{"formula": "β-Si3N4(0001) with 6.0 NH2 and 6.0 NH per nm²", "case": "reaction N-H* + Mn(EtCp)2 → N-Mn(EtCp)* + EtCpH (first ligand exchange), 1.50 nm² cell", "xc": "rev-vdW-DF2//r²SCAN+rVV10", "remark": "r2SCAN+rVV10 missed its lab check on barriers; a higher saddle may lie on the way; a spin crossing wasn't calculated", "energy barrier measured from the adsorbed state [eV]": 2.29, "reverse activation barrier measured from the adsorbed final state [eV]": 0.40}
{"formula": "single-layer CuAlP2S6 with the CuInP2S6 structure", "case": "in a form with the mobile ion in the middle plane, moved towards the phosphorus, on the polar form's lattice", "xc": "r²SCAN+rVV10", "remark": "not checked against measurements", "energy measured from the polar state [meV per 10-atom cell]": 166.35}
{"formula": "cubic AlSb", "sg": "F-43m", "case": "under (111)[11-2] shear, all other stress components relaxed", "xc": "RPBE", "true shear stress at a shear strain of 1.4% [GPa]": 0.34, "true shear stress at a shear strain of 3.5% [GPa]": 0.80, "true shear stress at a shear strain of 7% [GPa]": 1.51, "true shear stress at a shear strain of 10.5% [GPa]": 2.13, "true shear stress at a shear strain of 14% [GPa]": 2.66, "true shear stress at a shear strain of 17.5% [GPa]": 3.10}
{"formula": "α-quartz SiO2(10-10) with 7.6 vicinal silanols per nm²", "case": "etch step (*O)SiF3 + HF(g) + NH3(g) → *OH + NH3(g) + SiF4(g) (HF breaking the last Si-O back bond, with NH3 as the proton's relay; once the site has reacted with 2 HF), 1.31 nm² cell", "xc": "HSE06-D3(BJ)//r²SCAN+rVV10", "remark": "r2SCAN+rVV10 missed its lab check on barriers; a higher saddle may lie on the way", "transition-state energy relative to the separated reactants [eV]": -0.13, "E(TS) − E(adsorbed products) [eV]": 0.99}
{"formula": "reconstructed OH-terminated a-InGaZnO4 surface", "case": "recoil ejection of Ga from the surface, 16.41 eV Ga recoil perpendicular to and away from the surface, site 1.74 Å below the outermost atom, 4 Ga–O surface bonds, cell area 1.16 nm², 0 K, one run", "xc": "r²SCAN molecular dynamics", "remark": "a learned potential made the glass", "restoring force on Ga at 8.04 fs [eV/Å]": 3.07, "restoring force on Ga at 16.53 fs [eV/Å]": 5.02, "restoring force on Ga at 24.02 fs [eV/Å]": 5.83, "restoring force on Ga at 34.52 fs [eV/Å]": 4.44, "restoring force on Ga at 45.02 fs [eV/Å]": 1.92, "restoring force on Ga at 57.02 fs [eV/Å]": 1.99}
{"formula": "anatase TiO2", "sg": "I4_1/amd", "case": "Mn dopant on a Ti site, charge -1, spin 2, about D2d symmetry, nucleus: Mn with 6 O at 1.90 to 2.02 Å, part of the defect and with the most spin", "xc": "r²SCAN on HSE06 geometries", "atomic spin population (Voronoi partitioning) [electrons]": 3.625}
{"formula": "OH-terminated amorphous HfO2 (6.7 OH nm⁻²)", "case": "Sn atom (bonded to 4 Cl, and to 2 O of the surface) of intact adsorbed SnCl4, surface coverage 0.84 nm⁻²", "xc": "HSE06 ΔSCF on r²SCAN+rVV10 geometries", "remark": "not checked against measurements; one small patch, and a learned potential made the glass", "tin 3d5/2 core-electron binding energy shift (ΔCEBE) from Sn bonded to 4 Cl in gaseous SnCl4 [eV]": -2.97}
{"formula": "substitutional N on an O site near the amorphous Al2O3/amorphous InGaZn4O7 interface", "case": "5.2 Å into the amorphous Al2O3 from interface 1, at a site bonded to 3 Al, Fermi level at the VBM of amorphous InGaZn4O7, against N2 molecules and O2 molecules", "xc": "DFT (r2SCAN)", "remark": "one site in one model; not checked against measurements", "defect formation energy E_f for q = +1 [eV]": 3.82, "defect formation energy E_f for q = 0 [eV]": 4.88, "defect formation energy E_f for q = -1 [eV]": 6.14}
{"formula": "gas-phase dissociation MoCl3(NMe2)⁺ → MoCl3 + NMe2⁺ (rearranged)", "xc": "ωB97M-V//ωB97X-D3(BJ)", "remark": "not checked against measurements", "dissociation energy at 0 K [eV]": 0.88}
{"formula": "diamond (C)", "case": "substitutional Ag atom, charge 0, spin 3/2, about Td symmetry, nucleus: C with 3 C at 1.49 Å and 1 Ag at 1.90 Å, 1.9 Å from the atom with the most spin, mean of 4 alike", "xc": "r²SCAN on HSE06 geometries", "remark": "in a test radical the isotropic part was over 25% off the all-electron value", "isotropic HFCC for ¹³C [MHz]": 27.2, "axial component b of the carbon-13 hyperfine tensor (A∥ = a + 2b) [MHz]": 17.4}
{"formula": "amorphous In-Ga-O with In:Ga = 3:1", "case": "O atom (bonded to 3 In and 1 Ga at 2.10 to 2.25 Å), quenched sample no. 8, free of defects", "xc": "DFT (r2SCAN)", "remark": "such values missed their lab check; a learned potential made the glass", "electric quadrupole coupling constant C_Q of the O-17 nucleus [MHz]": 1.93, "asymmetry parameter η of the electric field gradient tensor": 0.36}
{"formula": "the reaction Al(CH3CH(CH2)CH3)3Cl* → Al(CH3CH(CH2)CH3)3* + Cl* on Al-terminated D023-ZrAl3(110)", "xc": "harmonic transition-state theory on rev-vdW-DF2", "remark": "this method missed its lab check on barriers; a reactant or product has no intact minimum", "log10 of the rate constant of the forward reaction in s⁻¹ at 200 °C": 8.8, "log10 of the rate constant of the forward reaction in s⁻¹ at 300 °C": 9.5, "log10 of the rate constant of the forward reaction in s⁻¹ at 400 °C": 10.1}
{"formula": "amorphous In-Zn-O with In:Zn = 1:5", "case": "H atom (of a hydroxyl; nearest O at 1.022 and 1.55 Å; its O has Zn at 1.93 Å (which has 4 O), Zn at 1.93 Å (4 O)) at interstitial H (charge -1; as a hydroxyl; nearest metals Zn at 2.4 Å, Zn at 2.6 Å, Zn at 2.7 Å, Zn at 2.9 Å and Zn at 3.0 Å)", "xc": "DFT (r2SCAN)", "remark": "such values missed their lab check, which had only other elements; a learned potential made the glass; it may ionize in a larger cell; metals trap two of the electrons, and in HSE06 such forms are almost never as stable as charge +1", "C_Q (e²qQ/h) of ²H [MHz]": 0.148, "asymmetry parameter η of the electric field gradient tensor": 0.05}
{"formula": "bare Cu(110) substrate", "case": "ordered monolayer of the amine C4H11N (R-NH2 → RNH2*, R = butyl), 1-molecule cell, 5.58 molecules/nm²", "xc": "rev-vdW-DF2", "remark": "this kind of calculation missed its lab check", "d_SAM (top uncoated-surface atom to top adsorbate atom, excl. H) [angstrom]": 7.1}
{"formula": "dissociation of adsorbed AlH2(CH2CHCH2) into adsorbed AlH2 and CH2CHCH2 on the Al-terminated NiAl(100) surface", "xc": "optB88-vdW//rev-vdW-DF2", "remark": "this method puts whole depositions too far uphill", "Δ_rE for separately adsorbed species [eV]": -0.54}
{"formula": "4H-SiC(0001) slab whose top-layer Si atoms are each capped with a single H", "case": "etch step (*C)3Si• + Br2(g) → (*C)3SiBr + Br(g) (the dangling bond taking Br from Br2), 0.98 nm² slab model", "xc": "r²SCAN+rVV10", "remark": "not checked against measurements; on the hexagonally stacked one of this polytype's two terraces; without the halogen atom's spin-orbit coupling", "reaction energy from separated reactants to separated products [eV]": -1.95, "E(adsorbed products) − E(separated reactants) [eV]": -2.30}
{"formula": "substrate-free ZrO2 film with a thickness of 6 cation layers, cut parallel to the (010) plane of the polar Pca21 crystal", "case": "polar axis [001], H2O-covered surfaces (4 H2O/27 Å² each)", "xc": "one-shot HSE06 on r²SCAN+rVV10 orbitals and geometries", "remark": "not checked against measurements; some molecules are loosely bound and turn easily; sensitive to the arrangement of H; the k-mesh can miss a band edge", "ionisation energy (mean of both faces) [eV]": 8.65, "mean electron affinity of the two faces [eV]": 2.90}
{"formula": "Mo(110), with half a layer of O in threefold hollows (2×1)", "case": "surface Mo atom (bonded to O and 10 Mo, and to F of the adsorbate; 1.1 Å below the adsorbate-free surface's top heavy atom) beside intact adsorbed CF2, coverage 0.89 per nm²", "xc": "PBEsol ΔSCF on r²SCAN+rVV10 geometries", "remark": "its lab check passed, but had no case like this", "Mo 3d5/2 binding energy (referenced to the Fermi level, calibrated to one measured line) [eV]": 228.09, "binding energy offset of the molybdenum 3d5/2 photoemission peak from the substrate's own peak [eV]": 0.20}
{"formula": "CoAl", "sg": "Pm-3m", "case": "under a constant hydrostatic pressure of 8 GPa, in shear on (110) along [001], other stresses relaxed, stress and strain counted from the hydrostatic state", "xc": "DFT (PBEsol)", "remark": "not checked against measurements", "theoretical shear strength at the first true-stress peak [GPa]": 26.2, "engineering shear strain γ_m corresponding to the stress maximum [%]": 28}
{"formula": "amorphous multicomponent oxide with In, Ga and Zn cations in a mole ratio of 2:1:3", "case": "O atom (bonded to 1 In, 1 Ga and 2 Zn; 2.35 Å from the defect) at an O vacancy holding one H (charge -1; as H on metal; the missing O was bonded to 3 In and 1 Zn; nearest metals In at 2.0 Å, In at 2.1 Å, Zn at 2.4 Å, Zn at 3.2 Å and Zn at 3.2 Å)", "xc": "DFT (r2SCAN)", "remark": "not checked against measurements; a learned potential made the glass; it may ionize in a larger cell; metals trap two of the electrons, and in HSE06 such forms are almost never as stable as charge +1; includes a lasting rearrangement of the glass; without the cell's charged background, about 0.2 eV higher per unit of positive charge; with the core hole its sign may differ", "ΔE_B(O 1s, initial state) with respect to the pristine-film O average [eV]": 0.45, "O 1s binding energy shift without final-state effects, relative to the same atom in the absence of the defect [eV]": 0.64}
{"formula": "amorphous In-Zn-O with In:Zn = 2:1", "case": "Zn atom (bonded to 4 O; 3.52 Å from the defect) at an O vacancy holding one H (charge +1; as H on metal; the missing O was bonded to 4 In; nearest metals In at 2.1 Å, In at 2.2 Å, In at 2.4 Å, In at 2.8 Å and Zn at 3.7 Å)", "xc": "DFT (r2SCAN)", "remark": "such values missed their lab check; a learned potential made the glass; the structure isn't a minimum in HSE06", "electric quadrupole interaction constant C_Q(⁶⁷Zn) [MHz]": -22.0, "asymmetry parameter η of the electric field gradient tensor": 0.02}
{"formula": "the reactant complex of the gas-phase protolysis CoCl2 + (CH3)2NNH2 → Co(CH3N(CH3)NH)Cl + HCl", "case": "quartet", "xc": "PW6B95-D3(BJ)//ωB97X-D3(BJ)", "remark": "not checked against measurements", "enthalpy minus the summed enthalpies of the isolated reactants, all at 298 K [kJ/mol]": -127.8}
{"formula": "Ta2AlC", "sg": "P63/mmc", "case": "W migration by the interstitial mechanism", "xc": "HSE06 on r²SCAN geometries", "remark": "not checked against measurements; a hybrid on so coarse a k-mesh is unreliable in a metal", "activation energy for migration within the (001) plane [eV]": 1.31}
{"formula": "Ge", "case": "In-vacancy complex, defect charge -3, lattice constants taken from experiment", "xc": "DFT (r2SCAN)", "remark": "such values missed their lab check; one k-point can split like atoms by about 0.3 eV", "average change in germanium 2p binding energy from its perfect-crystal value for 6 atoms 2.8 Å from the defect center (initial-state approximation) [eV]": -0.93, "average change in germanium 2p binding energy from its perfect-crystal value for 5 atoms 4.2 Å from the defect center (initial-state approximation) [eV]": -0.72, "initial-state ΔE_B(Ge 2p) w.r.t. perfect crystal (avg. of 5 atoms at r = 4.9 Å from defect center, lower-valued of 2 site types at this r) [eV]": -0.44, "initial-state Ge 2p core-level shift (CLS, binding-energy scale) from pristine bulk for one atom in the shell 4.9 Å from the defect center, higher in value of the shell's 2 site classes [eV]": -0.41}
{"formula": "hexagonal HfB2", "sg": "P6/mmm", "case": "Y dopant on a Hf site", "xc": "DFT (r2SCAN)", "remark": "not checked against measurements; may not be converged with the cell's size", "Y impurity formation energy, referenced to bulk Y and bulk Hf [eV]": 1.29}
{"formula": "wurtzite GaN", "sg": "P63mc", "case": "Al on Ga's site next to a vacancy of Ga, net spin 3 μB at charge 0 and 2 μB at charge -1", "xc": "hybrid DFT (HSE06)", "remark": "the spin is unsure", "generalized coordinate change ΔQ, charge states 0/-1 [amu^½ Å]": 1.63, "maximum atomic displacement between charge states 0 and -1 [angstrom]": 0.11}
{"formula": "β-Ga2O3", "case": "complex of a Zr dopant on a Ga site and a Ga-site vacancy, first Ga site 4-coordinate by O, mean 1.84 Å, second Ga site 4-coordinate by O, mean 1.84 Å, spin-only moments 2 μB (charge +2) and 1 μB (charge +1)", "xc": "hybrid DFT (HSE06)", "remark": "the same atoms are lower as another defect; one charge is never the lowest (negative U); the pair isn't bound at some charges; the carrier changes its orbital on the way; one vibration describes it poorly; the host also self-traps holes; from an extrapolated curve; such barriers missed their lab check, and real ones can be far lower", "hole capture barrier E_b (classical, CCD, initial charge state q = +1) [eV]": 0.04}
{"formula": "diffusion of P along the Σ9 (221)[1-10] symmetric tilt grain boundary of fcc Rh", "xc": "RPBE", "remark": "the same calculation in r2SCAN missed its lab check; may depend on the cell's width", "migration energy of the P interstitial or interstitialcy along [11-4] [eV]": 2.82}
{"formula": "hexagonal BN", "case": "complex of a Mg dopant on a B site and a N-on-B antisite, at the measured lattice, charge 0, spin 1/2, about C1 symmetry, nucleus: N with 3 B at 1.43 to 1.44 Å, 2.87 Å from the atom with the most spin", "xc": "DD-PBE0 on HSE06 geometries", "¹⁴N isotropic hyperfine coupling constant [MHz]": 1.25, "dipolar hyperfine coupling T of ¹⁴N (A∥ = A_iso + 2T) [MHz]": 1.81, "e²Qq/h (¹⁴N) [MHz]": -0.28, "atomic spin population (Voronoi partitioning) [electrons]": 0.033}
{"formula": "amorphous multicomponent oxide with In, Ga and Zn cations in a mole ratio of 1:2:1", "case": "O atom (bonded to 2 In, 1 Ga and 1 Zn at 1.99 to 2.23 Å), quenched sample no. 5, free of defects", "xc": "DFT (r2SCAN)", "remark": "such values missed their lab check; a learned potential made the glass", "electric quadrupole coupling constant C_Q of the O-17 nucleus [MHz]": 4.97, "asymmetry parameter η of the electric field gradient tensor": 0.48}
{"formula": "Pt at the coincidence interface of Cu(111) with Si-terminated 3C-SiC(111)", "case": "one solute atom per 0.72 nm², matched at 13:9 surface cells, rotated by 13.9°, SiC strained by -1.4% and -1.4%", "xc": "RPBE", "remark": "not checked against measurements; an idealized interface, with no sites tried inside the SiC", "segregation energy at the preferred site with respect to the substitutional position in bulk Cu (negative = exothermic) [eV]": -0.49}
{"formula": "one Cl atom on free-standing pristine monolayer 1H-WSe2", "case": "where it lands", "xc": "HSE06-D3(BJ) on r²SCAN+rVV10 geometries", "total magnetic moment [μB]": 1, "calculated occupied–unoccupied gap at the Brillouin-zone centre (81-atom periodic sheet) [eV]": 0.88}